DFT results

tetragonal Co4Pt (110) (I4/m, No. 87), t_film = 4.0 Å / HSE06 / net spin moment 1.73 μB/atom
monoclinic Rb2PuO2Br4 (C2/m, No. 12) / HSE06 / net spin moment 0.22 μB/atom
cubic ScZrRuFe (110) (F-43m, No. 216), t_film = 8.9 Å / PBEsol / net spin moment 0.29 μB/atom
tetragonal UNI (P4/nmm, No. 129), nanosheet, 1-layer / HSE06+D3(BJ) / net spin moment 0.67 μB/atom
tetragonal CeSF (001) (P4/nmm, No. 129), t_film = 13.8 Å / PBEsol / net spin moment 0.32 μB/atom
hexagonal Co3Ni2Ag (P-6m2, No. 187) / r2SCAN / net spin moment 1.13 μB/atom
Ru3CoAl4, (100) film, about 8 Å thick ({110} on the underlying cubic axes), with Ni for the outermost Al / r2SCAN / net spin moment 0.73 μB/atom
Rh3Ni (Pm-3m), (111) surface, 10.7 Å film / PBEsol / net spin moment 0.52 μB/atom
tetragonal TaRuO4 (110) (I4_1md, No. 109), t_film = 9.6 Å / r2SCAN+rVV10 / net spin moment 0.17 μB/atom
LaY2Fe8Ni (R3m) / r2SCAN / net spin moment 1.48 μB/atom
rhombohedral LaFeO3 / SCAN / net spin moment 0.98 μB/atom [lab value: LaFeO3 (orthorhombic perovskite, Pnma): saturation moment per atom 0.0088 μB (single crystal, in a saturating field, weak ferromagnetic moment of canted antiferromagnet)]
L12 PtNi3 (111), t_film = 4.2 Å / r2SCAN / net spin moment 0.79 μB/atom